First-principles data

Within r²SCAN + T-matrix, the C vacancy in beta-carborundum (charge +2) (remark: not checked against measurements; the defect's scattering is probably a little low; a charged defect's resonance can depend on the cell's size; a lower structure may have been missed; this charge state may not be the stable one) is found to have a lowest resonant phonon-scattering frequency (sharp or broad, from the scattering phase shifts) of 5.9 THz.
A substitutional Ti impurity at the In site in IGZO (ZnInGaO4) in #160 (ordered model, charge +1) was studied in HSE06 (partly with r²SCAN force constants) + T-matrix (remark: not checked against measurements; the defect's scattering is probably a little low; a charged defect's resonance can depend on the cell's size; the real, disordered material conducts heat much less well), where its lowest resonant phonon-scattering frequency (sharp or broad, from the scattering phase shifts) equals 2.6 THz.
A substitutional P impurity at the N site in aluminium nitride (AlN) (charge +1, 1 unpaired electron) was studied in HSE06 (partly with r²SCAN force constants) + T-matrix (remark: not checked against measurements; the defect's scattering is probably a little low; a charged defect's resonance can depend on the cell's size; leaves out scattering by the defect's spin or reorientation), where its lowest resonant phonon-scattering frequency (sharp or broad, from the scattering phase shifts) equals 4.1 THz.